{"compound": "In3CuP2Te2", "space_group": "P-4m2, tetragonal", "system": "at 600 K", "method": "r2SCAN+rVV10", "50% thermal conductivity accumulation frequency at 100 nm grain size [cm^-1]": 51, "90% thermal conductivity accumulation frequency at 100 nm grain size [cm^-1]": 96}